Calculated properties

Sn2CdCaRb4 in C2/m
functional: PET-OMAD-S (machine-learned potential)
G_Hill: 5.95 GPa
polycrystalline Young's modulus (Hill): 15.27 GPa
frequency of the highest optical mode at Γ in the computed cell: 212.6 1/cm
energy relative to the composition-weighted average of Rb2CdSn and Rb2CaSn in their Cmcm forms: -20.93 meV/atom
Voigt-Reuss-Hill Poisson ratio ν_VRH: 0.284
longitudinal sound velocity v_l (polycrystalline): 2.373 km/s

ordered Mg0.5Zn0.25Cd0.25S in Cm
functional: PET-OMat-S (machine-learned potential)
G_Hill: 21.19 GPa
polycrystalline Young's modulus (Hill): 56.52 GPa
frequency of the highest optical mode at Γ in the computed cell: 354.6 1/cm
energy relative to the composition-weighted average of MgCdS2 and MgZnS2 in their Cm forms: 2.444 meV/atom
Voigt-Reuss-Hill Poisson ratio ν_VRH: 0.334
longitudinal sound velocity v_l (polycrystalline): 5.158 km/s

HgCu2GeSe2Te2 in Fmm2
functional: SevenNet-l3i5 (machine-learned potential)
G_Hill: 16.38 GPa
polycrystalline Young's modulus (Hill): 44.34 GPa
Voigt-Reuss-Hill Poisson ratio ν_VRH: 0.353
longitudinal sound velocity v_l (polycrystalline): 3.382 km/s
polycrystalline transverse sound velocity: 1.610 km/s
Debye temperature from elastic constants: 180.3 K

ordered Zn0.125Hg0.875Se0.25Te0.5S0.25 in P1
functional: Stillinger-Weber (force field)
G_Hill: 16.52 GPa
polycrystalline Young's modulus (Hill): 44.71 GPa
frequency of the highest optical mode at Γ in the computed cell: 379.4 1/cm
energy relative to the composition-weighted average of Zn4SeTe2S and Hg4SeTe2S in their Cm forms: 7.861 meV/atom
Voigt-Reuss-Hill Poisson ratio ν_VRH: 0.353
longitudinal sound velocity v_l (polycrystalline): 3.046 km/s

ordered K0.5Rb1.5NaIrBr6 in Cm
functional: PET-MAD-S 1.6 (machine-learned potential)
G_Hill: 6.07 GPa
polycrystalline Young's modulus (Hill): 15.30 GPa
frequency of the highest optical mode at Γ in the computed cell: 227.2 1/cm
energy relative to the composition-weighted average of Rb2NaIrBr6 and K2NaIrBr6 in their P-3m1 forms: 0.042 meV/atom
Voigt-Reuss-Hill Poisson ratio ν_VRH: 0.259
longitudinal sound velocity v_l (polycrystalline): 2.096 km/s

In2Ga3As4Sb in Imm2
functional: PET-OMat-S+D3(BJ) (machine-learned potential)
G_Hill: 30.58 GPa
polycrystalline Young's modulus (Hill): 77.95 GPa
Voigt-Reuss-Hill Poisson ratio ν_VRH: 0.275
empirically estimated Vickers hardness: 4.618 GPa
longitudinal sound velocity v_l (polycrystalline): 4.254 km/s
polycrystalline transverse sound velocity: 2.372 km/s

FeLa3C3 in Cmcm
functional: DFT (r2SCAN)
remark: doubtful
G_Hill: 22.40 GPa
polycrystalline Young's modulus (Hill): 62.00 GPa
Voigt-Reuss-Hill Poisson ratio ν_VRH: 0.384
longitudinal sound velocity v_l (polycrystalline): 4.275 km/s
polycrystalline transverse sound velocity: 1.857 km/s
Debye temperature from elastic constants: 235.8 K

ordered InAl2.5Ga0.5BP5 in Cm
functional: PET-OMat-S (machine-learned potential)
G_Hill: 42.67 GPa
polycrystalline Young's modulus (Hill): 108.9 GPa
frequency of the highest optical mode at Γ in the computed cell: 697.5 1/cm
energy relative to the composition-weighted average of InGa3BP5 and InAl3BP5 in their R3m forms: -0.363 meV/atom
Voigt-Reuss-Hill Poisson ratio ν_VRH: 0.276
empirically estimated Vickers hardness: 6.443 GPa